DFT results

As measured, the (11-20) surface of Re (P63/mmc) has a work function of 5.08 eV (single crystal, (11-20) face, clean surface, field emission). Calculations on hexagonal close-packed rhenium (11-20) (8.3 Å thick) with DFT (PBE) yield a work function of 4.43 eV.
With DFT (PBE), we obtain for the (10-10) surface of TiCrS2 (P-3m1) (5.9 Å film) a work function of 4.47 eV.
Calculations on substitutional Ga on the Sn site (Ga<sub>Sn</sub>) (site 1 of 2) in a sheet of Sn<sub>3</sub>Se<sub>2</sub>S<sub>4</sub> (site fraction 1/12) with DFT (PBE) yield a work function of 6.49 eV.
With DFT-LDA, we obtain for the (001) surface of eta-AuSn4 (Ccce) (6.7 Å film) a work function of 4.25 eV.
Calculations on a two-dimensional crystal of brucite-type H<sub>2</sub>FeO<sub>2</sub> (2L) with LDA+U (remark: doubtful: the run may have ended in a false, metastable or unconverged electronic or spin state) yield a work function of 1.74 eV.
Calculations on the (10-10) surface of alpha-Ta2C (P-3m1) (10.7 Å film) with DFT (PBEsol) yield a work function of 3.70 eV.
With DFT (PBE), we obtain for the (001) surface of epsilon-FeSi (P213) (6.6 Å film) (remark: doubtful) a work function of 4.60 eV.
Calculations on a (101)-oriented surface of lanthanum ruthenium phosphide (LaRu<sub>2</sub>P<sub>2</sub>) (I4/mmm, #139) (11.4 Å thick) with PW91 yield a work function of 4.75 eV.
Calculations on a (110)-oriented surface of niobium tungsten chromium nitride (NbWCr<sub>2</sub>N<sub>2</sub>) (P4mm, #99) (4.2 Å thick) with DFT (PBE) (remark: doubtful) yield a work function of 4.03 eV.
With DFT (PBEsol), we obtain for a (111)-oriented film of Ag-Zn compound Ag<sub>3</sub>Zn (roughly 9 Å in thickness, outermost Ag sites occupied by Pt) a work function of 5.33 eV.
Calculations on B27-titanium monoboride (010) (7.6 Å thick) with DFT (PBE) yield a work function of 3.87 eV.
Calculations on a two-dimensional crystal of TiSnS<sub>2</sub>Se<sub>2</sub> (C2/m, #12) (2L) with optB88-vdW yield a work function of 6.08 eV.
With DFT (PBEsol), we obtain for a (010)-oriented surface of Na-Hf-Ga compound NaHfGa<sub>8</sub> (C2/m, #12) (9.0 Å thick) a work function of 3.91 eV.
With DFT (PBEsol), we obtain for a (0001)-oriented surface of Mn-Fe compound MnFe<sub>2</sub> (P-3m1, #164) (7.1 Å thick) (remark: doubtful) a work function of 4.23 eV.
Calculations on a (001)-oriented surface of tantalum niobium germanide (Ta<sub>2</sub>NbGe<sub>6</sub>) (C222, #21) (6.8 Å thick) with DFT (PBE) yield a work function of 4.35 eV.
Calculations on B2 TiFe (110) (4.1 Å thick) with r²SCAN+rVV10 yield a work function of 4.39 eV.
With DFT (PBE), we obtain for platinum digermanide (100) (Pnnm, #58) (8.6 Å thick) a work function of 4.78 eV.
With PBE+D3(BJ), we obtain for a sheet of CuNi2I6 (C2/m) (2 layers) (remark: not the ground state) a work function of 5.25 eV.
With DFT-LDA, we obtain for a (0001)-oriented surface of niobium sulfide (Nb<sub>3</sub>S<sub>4</sub>) (P6<sub>3</sub>/m, #176) (8.4 Å thick) a work function of 4.65 eV.
In experiments on NbC (Fm-3m), the work function is 3.8 eV. With DFT (PBE), we obtain for rock salt columbium carbide (001) (6.7 Å thick) a work function of 3.49 eV.
With DFT (PBE), we obtain for a (110) film of Au2Al (about 9 Å thick, with Zn for the outermost Al) a work function of 4.79 eV.
Calculations on a two-dimensional crystal of Sn<sub>4</sub>SeS<sub>3</sub>Te<sub>4</sub> with DFT (PBE) yield a work function of 5.15 eV.
With DFT (PBEsol), we obtain for a (110)-oriented surface of Ti-Cu-Al compound Ti<sub>2</sub>CuAl (Pmmm, #47) (7.0 Å thick) a work function of 4.07 eV.
With DFT (PBEsol), we obtain for a (001)-oriented surface of Ni-Al compound Ni<sub>3</sub>Al<sub>4</sub> (C2/m, #12) (9.1 Å thick) a work function of 4.51 eV.